Simulation summary

MgCdAs₄ (space group F222, orthorhombic) | r2SCAN meta-GGA | volume 25 Å³/atom
Cs₂ZrTe₃ (space group C2/m, monoclinic) | DFT (PBE) | volume 52 Å³/atom